{"formula": "Ni(s) formation from Ni(CH2CHCH2)2(g) and 12 H2O(g) with 6 CO2(g) and 17 H2(g) as by-products", "xc": "rev-vdW-DF2", "remark": "this method missed its lab check, putting depositions too far uphill", "electronic reaction energy [eV]": 4.59, "reaction free energy with each gas at 1 bar (200 °C) [eV]": -3.27, "reaction free energy with each gas at 1 bar (300 °C) [eV]": -4.29, "reaction free energy with each gas at 1 bar (400 °C) [eV]": -5.37}
{"formula": "reaction WOCl4(g) + 3/2 chd(g) → W(s) + 4/3 C6H6(g) + CO(g) + 4 HCl(g)", "case": "chd: 1,3-cyclohexadiene", "xc": "rev-vdW-DF2", "remark": "this method missed its lab check, putting depositions too far uphill", "electronic reaction energy [eV]": 2.74, "reaction free energy with each gas at 1 bar (200 °C) [eV]": -0.18, "reaction free energy with each gas at 1 bar (300 °C) [eV]": -0.69, "reaction free energy with each gas at 1 bar (400 °C) [eV]": -1.21}
{"formula": "the reaction Mo(C6H6)2(g) + 18 N2H4(g) → Mo(s) + 12 HCN(g) + 24 NH3(g)", "xc": "r2SCAN+rVV10//rev-vdW-DF2", "remark": "this method missed its lab check, putting depositions too far uphill", "electronic reaction energy [eV]": -9.86, "reaction free energy with each gas at 1 bar (200 °C) [eV]": -24.60, "reaction free energy with each gas at 1 bar (300 °C) [eV]": -27.28, "reaction free energy with each gas at 1 bar (400 °C) [eV]": -29.98}
{"formula": "Ti(CH3)Cl3/SiH4 process 5 Ti(CH3)Cl3 (gas) + 18 SiH4 (gas) -> Ti5Si3 (solid) + 15 SiH3Cl (gas) + 11 H2 (gas) + 5 CH4 (gas)", "xc": "optB88-vdW//rev-vdW-DF2", "remark": "this method missed its lab check, putting depositions too far uphill", "electronic reaction energy [eV]": -2.22, "reaction free energy with each gas at 1 bar (200 °C) [eV]": -5.82, "reaction free energy with each gas at 1 bar (300 °C) [eV]": -6.61, "reaction free energy with each gas at 1 bar (400 °C) [eV]": -7.43}